{"formula": "Pb6O(BO3)3Br (100) surface", "sg": "Pbcm, orthorhombic", "xc": "RPBE", "remark": "relaxed again to an a axis 9% longer than its try's", "ΔE_O (RPBE) [eV]": 3.00, "*CO adsorption energy ΔE from RPBE [eV]": -0.04, "RPBE adsorption energy difference ΔE_O − ΔE_CO [eV]": 3.05}
{"formula": "Sc3RuSi3", "sg": "Pnma, orthorhombic", "xc": "r2SCAN+rVV10", "calculated bandgap energy [eV]": 0.0}
{"formula": "Bi16GaSn15O56", "sg": "P-1, triclinic", "xc": "r²SCAN", "atomic volume [A^3/atom]": 14}
{"formula": "Ag4In3 (110) surface", "sg": "I4/mmm, tetragonal", "xc": "r²SCAN", "specific surface energy [J/m²]": 0.5}